{"formula": "BaGaOSr₂", "sg": "P4/mmm, No. 123", "xc": "DFT-HSE06", "bulk modulus B [GPa]": 38}
{"formula": "LuNaO₆Sb₂", "sg": "R3, No. 146", "xc": "DFT (LDA)", "effective mass of electrons [m₀]": 0.48}
{"formula": "Sr4ZrPb3O12", "sg": "P-1", "case": "+1.6% biaxial strain in the (010) plane, other dimensions held", "xc": "DFT-r2SCAN", "static dielectric constant": 28}
{"formula": "Hf₃NZr", "sg": "Pm3̄m, No. 221", "xc": "SCAN", "density of states within about 0.2 eV of the Fermi energy [states/eV per atom]": 0.786}
{"formula": "La2AgCu", "sg": "P4/mmm", "xc": "PET-OMat-S (machine-learned potential)", "lowest optical phonon frequency at Γ (imaginary shown as negative) [cm⁻¹]": 53.24}
{"formula": "InGa2BPN3", "sg": "Cm", "xc": "HISS", "calculated VBM–CBM gap [eV]": 1.3}
{"formula": "F₆NO₂P", "sg": "C2/m, No. 12", "xc": "DFT (LDA)", "remark": "doubtful", "hole effective mass (harmonic mean over directions) [m₀]": 6.045}
{"formula": "bcc tantalum", "case": "+2.4% uniaxial strain along [111], other dimensions held", "xc": "WC", "density of states within about 0.2 eV of the Fermi energy [states/eV per atom]": 1.422, "average Fermi velocity [10⁵ m/s]": 5.668, "direction-averaged Drude plasma frequency [eV]": 8.666, "free-carrier plasma energy in the ab plane [eV]": 8.666, "unscreened plasma frequency along c [eV]": 8.665, "ρ × λ (directional average) [10⁻¹⁶ Ω m²]": 4.282, "observed": "unstrained Ta (Im-3m): plasma energy 6.2 eV"}